{"formula": "sphalerite (ZnS)", "case": "P_S, net charge -1 e", "xc": "r2SCAN meta-GGA", "remark": "such values missed their lab check, which had only other elements", "Zn 2p ΔBE (initial state, defective minus perfect crystal, 4-atom average at 2.3 Å from the defect center) [eV]": -0.73, "S 2p ΔBE (initial state, defective minus perfect crystal, 12-atom average at 3.8 Å from the defect center) [eV]": -0.45}